| crystal | symmetry | method | result |
|---|---|---|---|
| monoclinic C4H4MnN8O2 | No. 14 | r²SCAN+rVV10 | effective mass mn* for electrons 2° away from [101] 1.7 m₀; electron m* (∥ b) 3.3 m₀; effective mass mn* for electrons 3° away from [10−1] 31 m₀ |
| tetragonal MgBaAsF | No. 129 | r²SCAN | in-plane (ab) electron effective mass 0.41 m₀; electron effective mass along the c axis 0.79 m₀ |
| Na2ScCrF8 | Cmmm | r²SCAN+U | electron effective mass along the c axis 11 m₀ |
| orthorhombic AgYCaSe2S | No. 63 | r²SCAN | electron effective mass along the a axis 0.45 m₀; electron m* (∥ b) 1.1 m₀; electron effective mass along the c axis 1.3 m₀ |
| monoclinic Cs2PtC2O6 | No. 12 | r²SCAN | electron m* (∥ b) 0.33 m₀; electron effective mass along the c axis 15 m₀ |
| monoclinic MoTlNa2F6 | No. 14 | r²SCAN+U | me* at 7° from a 0.70 m₀; conduction-band effective mass at 7° from the normal to the (001) plane 1.0 m₀; electron m* (∥ b) 1.1 m₀ |
| orthorhombic SrKAs | No. 62 | r²SCAN+rVV10 | electron effective mass along the a axis 0.19 m₀; electron m* (∥ b) 0.25 m₀; electron effective mass along the c axis 0.28 m₀ |
| orthorhombic CdGdKTe3 | No. 63 | r²SCAN+rVV10 | electron effective mass along the c axis 22 m₀; electron effective mass along the a axis 31 m₀ |
| monoclinic CsHS3 | No. 4 | r²SCAN+rVV10 | conduction-band effective mass at 9° from the normal to the (001) plane 0.93 m₀; electron m* (∥ b) 1.2 m₀; me* at 9° from a 1.5 m₀ |
| orthorhombic ordered TiBr0.5Cl1.5 | No. 31 | r²SCAN+U+rVV10 | electron m* (∥ b) 3.3 m₀; electron effective mass along the a axis 5.3 m₀; electron effective mass along the c axis 22 m₀ |
| Ag2SiS3 | P21/c | r²SCAN | electron eff. mass (9° off the (100) normal) 0.26 m₀; electron m* (∥ b) 0.28 m₀; effective mass mn* for electrons 9° away from the c axis 0.31 m₀ |
| BaTe2 | I4/mcm | r²SCAN+rVV10 | in-plane (ab) electron effective mass 0.34 m₀; electron effective mass along the c axis 1.6 m₀ |
| trigonal RbK3Se2O8 | No. 164 | r²SCAN | in-plane (ab) electron effective mass 0.56 m₀; electron effective mass along the c axis 0.50 m₀ |
| monoclinic HfLi2S3 | No. 12 | r²SCAN | electron m* (∥ b) 0.42 m₀; effective mass mn* for electrons 5° away from [101] 0.47 m₀; effective mass mn* for electrons 5° away from [10−1] 1.5 m₀ |
| MgRh2IrO6 | R3 | r²SCAN | electron effective mass along the c axis 17 m₀ |
| BaV(SO4)2 | R-3 | r²SCAN+U | in-plane (ab) electron effective mass 11 m₀; electron effective mass along the c axis 10 m₀ |